Computed values

Task: estimate the r2SCAN+rVV10 result for substitutional vanadium on the gold site in A15 Ta<sub>3</sub>Au (substituted fraction x = 1/8).
Answer: substitution energy E<sub>sub</sub> -0.81 eV

Task: estimate the BEEF-vdW result for substitutional rubidium on the strontium site in orthorhombic SrCuO<sub>2</sub> (substituted fraction x = 1/8) (remark: doubtful: it includes the strain energy of another functional's geometry).
Answer: substitution energy E<sub>sub</sub> 3.41 eV